First-principles data

crystal; space group; case; theory; remark; result
NiSi₂; Fm3̄m; randomly placed Al atoms on Si sites, 2.9 defects per 100 lattice sites, i.e. 4% of the Si sublattice; GGA-PBEsol; -; DOS at EF 0.26 states/(eV atom)
CuAl₂; I4/mcm; free-standing 0.75 nm thick (101) film, 12 atomic layers thick, terminated on each side by Al 0.34 Å above the next Cu plane before relaxation, ordered top-side Cl adsorption at 4.3×10¹⁴ atoms/cm²; PBEsol on rescaled r2SCAN geometries; -; DOS(EF) normalised by the number of atoms in the conductor 0.479 states/(eV atom)
Co; P6₃/mmc; free-standing 1.19 nm thick (0001) film, 6-atomic-layer slab, ordered N adsorption on the top side at a coverage of 9.6 × 10¹⁴ atoms/cm²; r2SCAN on rescaled PBEsol geometries; -; DOS(EF) normalised by the number of atoms in the conductor 0.733 states/(eV atom)
Ta; Im3̄m; randomly placed In atoms on Ta sites, c = 12.0/100 per lattice site; r2SCAN on PBEsol geometries; -; DOS at EF 0.92 states/(eV atom)
amorphous Ti72B18N10; -; melt-quenched; GGA-PBEsol; a learned potential made the glass; DOS at EF 0.97 states/(eV atom)
Ru₂Al₃; I4/mmm; free-standing 0.44 nm thick (110) film, thickness of 2 atomic planes; PBEsol on rescaled r2SCAN geometries; functionals differ widely on its moments; DOS at EF 0.870 states/(eV atom)
Ir; Fm3̄m; randomly placed Ta atoms on Ir sites, c = 2.9/100 per lattice site; r2SCAN on PBEsol geometries; -; DOS at EF 0.83 states/(eV atom)
PtAl₂; Fm3̄m; free-standing 1.05 nm diameter [110] nanowire, modeled as a periodic Al₁₄Pt₇ cell of 21 atoms; r2SCAN meta-GGA; partly reconstructed from the ideal cut; DOS at EF 0.404 states/(eV atom)